Calculated properties

SevenNet-l3i5 (machine-learned potential) predicts that the (11-20) face of O3-sodium titanium disulfide in R-3m (d_slab = 6.9 Å) has a surface energy σ of 0.4 J/m^2.
MACE-MPA-0 (machine-learned potential) gives the (100) face of N2NbV in Imm2 (d_slab = 8.5 Å) a surface energy σ of 1.9 J/m^2.
DFT-r2SCAN gives the (010) face of Br3CsIn in P-1 (d_slab = 7.5 Å) a surface energy σ of 0.1 J/m^2.
rev-vdW-DF2 predicts that the (110) face of Hg3Se4Sn in Pmn21 (d_slab = 11.4 Å) (remark: doubtful: it includes the strain energy of another functional's geometry) has a surface energy σ of 0.2 J/m^2.
LAK gives the (11-20) face of Al2NP in R3m (d_slab = 3.5 Å) (remark: doubtful: it includes the strain energy of another functional's geometry) a surface energy σ of 0.4 J/m^2.
PET-OMAD-S (machine-learned potential) gives the (11-20) face of CaHPZn in P63mc (d_slab = 4.0 Å) a surface energy σ of 0.8 J/m^2.
PET-MAD-S 1.6 (machine-learned potential) predicts that the (110) face of AuPt3Zn2 in P4/mmm (d_slab = 8.0 Å) has a surface energy σ of 1.6 J/m^2.
DFT-r2SCAN gives the (001) surface of CaLa2Ni4Ga2 in C2/m (8.0 Å film) a surface energy σ of 1.0 J/m^2.
r2SCAN+D3(BJ)-ATM predicts that the (100) face of HfMoN6Ti4 in C2/m (d_slab = 9.1 Å) has a surface energy σ of 2.9 J/m^2.
r2SCAN+D4+SOC predicts that the (100) face of barium copper sulfur fluoride in P4/nmm (d_slab = 8.1 Å) (remark: doubtful: it includes the strain energy of another functional's geometry) has a surface energy σ of 0.6 J/m^2.
vdW-DF2 predicts that the (101) face of CaSr5 in P4/mmm (d_slab = 13.2 Å) (remark: doubtful: it includes the strain energy of another functional's geometry) has a surface energy σ of 0.4 J/m^2.
DFT-PBEsol predicts that the (001) surface of ZrNbSn in I4/mmm (15.4 Å film) has a surface energy σ of 1.4 J/m^2.